First-principles data

optB88-vdW//rev-vdW-DF2 run on reaction Ru(cymene)(tmm)* + O* → Ru(cyclo[C(CH(CH3)2)CHCHC(CH2)CHCH])(tmm)* + OH* on Ru(0001) precovered with 7.5 O per nm², 1.59 nm² cell, cymene: p-cymene, tmm: trimethylenemethane (remark: the same calculation in rev-vdW-DF2 missed its lab check on clean surfaces' barriers; the clean surface's cell may differ in width) finished: ΔETS relative to the clean surface (gas-phase reference for both) = 0.80 eV
optB88-vdW//rev-vdW-DF2 run on H2* → 2 H* on N-precovered Ir(111) (5.8 N/nm²), 1.03 nm² cell (remark: the same calculation in rev-vdW-DF2 missed its lab check on clean surfaces' barriers; the saddle is mainly another motion than the bond's breaking; the clean surface's value is doubtful) finished: ΔETS relative to the clean surface (gas-phase reference for both) = -0.05 eV